DFT-PBEsol predicts that Ge4RuP4 (P1) (biaxial ε∥ = +3%, (001) plane) has an energy difference ΔE with respect to the unstrained lattice of 20.64 meV per atom and a mean in-plane stress σ∥ (positive = tensile) of 5.905 GPa.